Calculated properties

| Crystal | Space group | System | Functional | Remark | Result |
|---|---|---|---|---|---|
| ion-pair production in the gas phase (e + Ru(C6H6)2 → C6H6⁺ + Ru(C6H6)⁻ + e) | - | - | B2GP-PLYP-D3(BJ)//ωB97X-D3(BJ) | not checked against measurements | 0 K thermochemical threshold energy 11.06 eV |
| indium gallium oxide (amorphous, 3 In per 1 Ga) | - | 108 O atoms, defect-free, quenched sample 3 | HSE06 on r2SCAN geometries | such values missed their lab check; a learned potential made the glass | site-averaged absolute value of C_Q for ¹⁷O (all O sites) 3.68 MHz; mean absolute value of C_Q (e²qQ/h) for ¹⁷O at the 52 sites bound to 3 metal centres 4.84 MHz; mean absolute value of C_Q (e²qQ/h) for ¹⁷O at the 56 sites bound to 4 metal centres 2.60 MHz |
| a-MoO3 surface (4.1 OH nm⁻²) representing the native oxide of molybdenum | - | reaction [C2H5O]* + MoCl5 → Cl* + [C2H5O]MoCl4 at a full inhibitor layer of ethanol (bound by EtOH + OH* → C2H5O* + H2O; 3.4 per nm²), less one molecule per cell,, 1.46 nm² cell, gas at 10 Pa | transition-state theory on rev-vdW-DF2//r2SCAN+rVV10 | not checked against measurements; one patch of a glass that a learned potential made; with estimated vibrations | log10[k(400 °C)/s⁻¹] for the adsorbed precursor state reacting 6.7 |
| clean Rh(111) surface | - | C atom (in CO; bonded to O, and to 3 Rh of the surface) of the adsorbed product of the step CoCp(CO)2 → Co(C5H5)(CO)* + CO*, coverage 1.01 per nm² | PBEsol ΔSCF on r2SCAN+rVV10 geometries | its lab check passed, but had no case like this; the product may have lower forms | C 1s BE (vs. EF, one-point calibration to experiment) 285.43 eV |
| indium zinc oxide (amorphous, 2 In per 1 Zn) | - | In atom (neighbours O at 2.09, 2.11 and 2.12 Å; nearest metal Zn at 3.13 Å; 2.4 Å from the defect) with the most spin in its sphere at an O vacancy (charge +1; the missing O was bonded to 1 In and 3 Zn; nearest metals Zn at 1.9 Å, Zn at 2.4 Å, In at 2.4 Å, Zn at 2.5 Å and In at 3.3 Å) | HSE06 on r2SCAN geometries | a learned potential made the glass; this form is never the stable one in HSE06 | s-channel spin population in the atom's projector augmented-wave sphere 0.146 electrons; p-electron spin moment of the atom within its PAW sphere 0.086 electrons; l = 2 spin population in the atom's PAW augmentation sphere 0.005 electrons |
| GaN(0001), with OH on three in four of the top Ga atoms and H2O on the rest, after adsorbing 1.9 HCl per nm² | - | 1.05 nm² cell | r2SCAN+rVV10 | a rebuilt layer, which a real surface needn't reach; the polar slab has an unscreened field; the starting surface has a lower form | number of broken back bonds per cell 3 |
| clean Ru(0001) surface | - | Al atom (bonded to 3 N, and to 3 Ru of the surface) of intact adsorbed Al(NMe2)3, coverage 0.99 per nm² | RPBE ΔSCF on r2SCAN+rVV10 geometries | not checked against measurements | core-level Al 2p3/2 binding-energy shift (relative to Al bonded to 3 N in gaseous Al(NMe2)3, after adding the adsorbate-free surface's work function) -0.37 eV |
| single Fe atom on freestanding monolayer 1H-MoS2 with a top-and-bottom S pair both substituted by O | - | at the transition state for passing through | r2SCAN+rVV10 | - | d_min(Fe–S) 2.34 Å; ΔE_def(sheet) 6.43 eV |
| cementite-type Pd3P | - | r2SCAN structure, axes c < a < b | PBEsol + Boltzmann transport with a constant mean free path | not checked against measurements | Δρ⊥/ρ0 (orbital, averaged over three axes, Bλ = 100 T·nm) 2.1 %; Δρ⊥/ρ0 (orbital, averaged over three axes, Bλ = 1000 T·nm) 48 %; ordinary (orbital) longitudinal magnetoresistance averaged over three axes at a field–mean-free-path product of 100 T nm 1.1 %; ordinary (orbital) longitudinal magnetoresistance averaged over three axes at a field–mean-free-path product of 1000 T nm 21 % |
| oxidation by aqueous H2O2 of the Ge–H bond in SiGe modeled as a Ge(SiH3)2F–H cluster | - | 3 further explicit waters, etchant at 1 mol/L, an alternative to the lowest path found, one-step oxidation | ωB97M-V/SMD//B3LYP-D4 | this method missed its lab check; probably too high, as this functional overestimates saddles with a long O-O bond; ωB97M-V's barriers for Ge and SiGe are far above those from measured etch rates | largest free energy barrier at 25 °C measured from the reactants or any preceding minimum 162.3 kJ/mol |
| rutile cell of 8 TiO2 formula units with substitution of 2 In for Ti and 2 Cl for O | - | lowest arrangement found, stress-free, space group Imma, the ideal rutile cell's axes a ≤ b | r2SCAN+rVV10 | not checked against measurements | unit cell parameter a 4.836 Å; b-axis length 4.836 Å; cell parameter along the c axis 3.111 Å; volume per formula unit 36.12 Å3; largest deviation of α, β or γ from 90° 6.8 degrees |
| amorphous InGaZnO4 with a low mass density of 4.75 g cm⁻³ | - | O atom (bonded to 1 In and 2 Ga; 3.52 Å from the defect) at interstitial H (charge -1; as H on metal; nearest metals Ga at 1.5 Å and In at 3.3 Å) | LAK on r2SCAN geometries | such values missed their lab check; a learned potential made the glass; usually not the lowest form at this charge | ¹⁷O C_Q 4.97 MHz |
| Te-site Hf in free-standing 2H-MoTe2 single layer | - | - | r2SCAN+rVV10 | - | stable defect charge q (EF = midgap) 0.00 e |
| Ge(110):H | - | reaction Si3H8(g) + H* → SiH3* + Si2H6(g) (exchange with a surface group; the two bonds swap partners) at a surface Ge atom, 1.36 nm² cell | r2SCAN+rVV10 | - | change in activation energy on including ZPE, with the adsorbed state as the initial state -0.03 eV; ΔE_ZPE of the TS with respect to the separated reactants -0.01 eV; zero-point energy correction to the adsorption energy before reaction 0.03 eV; zero-point vibrational energy (ZPVE) correction to the reaction energy between separated reactants and separated products 0.01 eV |
| anatase titania | I4_1/amd, #141 | substitutional Sn on the Ti site (Sn(Ti)) | r2SCAN | - | number of unpaired electrons (q = +2) 0.0; number of unpaired electrons (q = +1) 1; number of unpaired electrons (q = 0) 0.0 |
| gas-phase dissociative ionization e⁻ + Ru(CO)3(PMe3) → Ru(CO)2(PMe3) + CO⁺ + 2 e⁻ | - | - | r2SCAN-D4//ωB97X-D3(BJ) | not checked against measurements | 0 K thermochemical threshold energy 16.00 eV |